First-principles data

- orthorhombic copper zinc germanium sulfide, Co_Cu, with 25% cobalt: rev-vdW-DF2+U total magnetic moment per cell 2 μ_B, highest spin magnetic moment among all atomic sites 1.900 μ_B